Calculated properties

* Nb3O7Cl (Pnma): DFT-r2SCAN minimum niobium–oxygen bond distance d_min 1.80 angstrom, minimum niobium–chlorine bond distance d_min 2.63 angstrom
* MgCo2Ge (magnesium cobalt germanide) (Fm-3m): DFT-r2SCAN minimum cobalt–germanium bond distance d_min 2.51 angstrom, minimum magnesium–cobalt bond distance d_min 2.51 angstrom
* Co3Cu2Al8 intermetallic (Cmmm): DFT-r2SCAN minimum cobalt–aluminum bond distance d_min 2.40 angstrom, minimum copper–aluminum bond distance d_min 2.44 angstrom
* K2CeNpTe4 (P2/m): r2SCAN+rVV10 minimum neptunium–tellurium bond distance d_min 3.18 angstrom, minimum cerium–tellurium bond distance d_min 3.20 angstrom, minimum potassium–tellurium bond distance d_min 3.50 angstrom
* Sc5Ru4Hg intermetallic (P4/mmm): DFT-r2SCAN minimum scandium–ruthenium bond distance d_min 2.70 angstrom, minimum scandium–mercury bond distance d_min 3.07 angstrom
* PdCu2Au3In3 intermetallic (P-62m): DFT-r2SCAN minimum copper–indium bond distance d_min 2.71 angstrom, minimum palladium–indium bond distance d_min 2.71 angstrom, minimum copper–gold bond distance d_min 2.81 angstrom
* Ni3RhSi4 (nickel rhodium silicide) (Pm): DFT-r2SCAN minimum nickel–silicon bond distance d_min 2.27 angstrom, minimum rhodium–silicon bond distance d_min 2.33 angstrom
* ScCuAg intermetallic (P4/mmm): DFT-r2SCAN nearest-neighbour spacing d(Cu–Cu) 2.75 angstrom, minimum scandium–copper bond distance d_min 2.77 angstrom, minimum scandium–silver bond distance d_min 2.78 angstrom